Simulation summary

According to r2SCAN+U, Ni4Li3F18 in P1 has a formation energy of -1.99 eV/atom.
At the DFT-PBE level, BiTlO2 in C2/c shows a formation energy of -0.96 eV/atom.